Within PET-OMat-S+D3(BJ) (machine-learned potential), monoclinic AuKTeSe₂ (C2/c) is found to have a formation enthalpy of -0.44 eV atom⁻¹.

rhombohedral InAlS₃ (R3m) was studied in DFT-LDA, where its harmonic mean of the directional hole effective masses equals 0.534 m_0.

Within DFT (PBEsol), monoclinic AgScSe₂ (C2/m) is found to have a formation enthalpy of -1.08 eV atom⁻¹.

orthorhombic cadmium tin arsenide (CdSnAs₂) (Ama2) was studied in DFT-LDA, where its average DOS within approximately ±0.4 eV of the Fermi level equals 0.144 states/eV per atom.